{"formula": "tetragonal IrZn4 (101) surface", "sg": "I4/m", "xc": "GGA-PBEsol", "work function [eV]": 4.19}
{"formula": "orthorhombic HfNiGe (112) surface", "sg": "Pnma", "case": "spin-paired calculation", "xc": "r²SCAN", "work function [eV]": 4.39}
{"formula": "orthorhombic Ni5Si (131) surface", "sg": "Cmmm", "xc": "r²SCAN", "work function [eV]": 4.99}
{"formula": "orthorhombic Ba2SrPd (001) surface", "sg": "Immm", "xc": "r²SCAN", "work function [eV]": 2.14}
{"formula": "monoclinic Ti2Nb2C3 (101) surface", "sg": "C2/m", "xc": "r²SCAN", "work function [eV]": 4.16}
{"formula": "monoclinic FeCo4Ga (101) surface", "sg": "C2/m", "xc": "r²SCAN", "work function [eV]": 4.76}
{"formula": "orthorhombic NbRhSi (111) surface", "sg": "Pnma", "xc": "r²SCAN", "work function [eV]": 4.46}
{"formula": "monoclinic TiNb4C4 (001) surface", "sg": "C2/m", "xc": "r²SCAN", "work function [eV]": 3.37}
{"formula": "NbReSi", "sg": "Pnma", "case": "(210) surface", "xc": "r²SCAN", "work function [eV]": 4.56}
{"formula": "orthorhombic Zr2Ti3Ge4 (120) surface", "sg": "Pnma", "xc": "r²SCAN", "work function [eV]": 3.95}
{"formula": "hexagonal Hf5Ge3 (10-12) surface", "sg": "P63/mcm", "xc": "r²SCAN", "work function [eV]": 3.96}
{"formula": "barite-type barium manganate (001) surface", "xc": "r²SCAN", "work function [eV]": 5.48}
{"formula": "orthorhombic VW4Mo4 (133) surface", "sg": "Fmmm", "xc": "r²SCAN", "work function [eV]": 4.67}
{"formula": "Li2CuGe2", "sg": "R-3m", "case": "(01-12) surface", "xc": "r²SCAN", "work function [eV]": 3.03}
{"formula": "tetragonal NiPt4 (121) surface", "sg": "I4/m", "xc": "r²SCAN", "work function [eV]": 5.46}
{"formula": "hexagonal LaPt4B (10-11) surface", "sg": "P6/mmm", "xc": "r²SCAN", "work function [eV]": 4.16}
{"formula": "Cs3Au2", "sg": "Pnma", "case": "(100) surface", "xc": "r²SCAN", "work function [eV]": 1.91}
{"formula": "hexagonal LaCu2Ga3 (20-21) surface", "sg": "P6/mmm", "xc": "r²SCAN", "work function [eV]": 3.74}
{"formula": "cubic SrCuGa (100) surface", "sg": "P213", "xc": "r2SCAN+rVV10", "work function [eV]": 3.09}
{"formula": "orthorhombic Lu7Fe2Te2 (010) surface", "sg": "Imm2", "case": "spin-paired calculation", "xc": "r²SCAN", "work function [eV]": 3.87}
{"formula": "hexagonal Zr5Sn3 (11-22) surface", "sg": "P63/mcm", "xc": "r2SCAN+rVV10", "work function [eV]": 3.90}
{"formula": "orthorhombic FeIr2 (110) surface", "sg": "Immm", "xc": "r²SCAN", "work function [eV]": 5.27}
{"formula": "hexagonal Zr5SnSb3 (11-22) surface", "sg": "P63/mcm", "xc": "r²SCAN", "work function [eV]": 3.94}
{"formula": "orthorhombic FeNiCuGe2 (011) surface", "sg": "Pmma", "xc": "r²SCAN", "work function [eV]": 4.92}